DFT results

According to rVV10, ordered Al0.5In0.5P (P4/mmm) (remark: doubtful) has an avg. Fermi velocity vF of 5.440 10⁵ m/s.
At the optB88-vdW level, Au3Cd (Pm-3m) (remark: doubtful) shows an avg. Fermi velocity vF of 11.82 10⁵ m/s.
According to DFT (PBE), L10 NiCu (P4/mmm) (-0.8% biaxial strain in the (001) plane) has an avg. Fermi velocity vF of 3.023 10⁵ m/s.
According to DFT (PBE), RuCoAl2 (Fm-3m) has an avg. Fermi velocity vF of 4.720 10⁵ m/s, a modulus of rigidity (Hill average) of 112.2 GPa, a Young's modulus (Voigt–Reuss–Hill average) of 281.5 GPa, a stiffness matrix element C11 of 322.7 GPa, a stiffness matrix element C12 of 125.1 GPa and a stiffness matrix element C44 of 122.2 GPa.